- bare (0001) β-Si3N4, C atom (in C6H18N3Si; bonded to 3 H and N; C-N 1.50 Å; one of 4 alike) of reacted SiH(NMe2)3 (split into C6H18N3Si (on N and Si) and H (on N)), coverage 0.67 × 10¹⁴ cm⁻²: r2SCAN on r2SCAN+rVV10 geometries (remark: the surface is metastable, as it has a lower form; other products may be lower) ground-state QTAIM charge of C 0.25 e, C Bader charge (core-hole state, incl. hole charge) -0.79 e, change in adsorbate Bader electron population from the ground state to the core-hole state (overestimates electron transfer) 0.15, difference between the highest and lowest initial-state C 1s shifts of like atoms 0.65 eV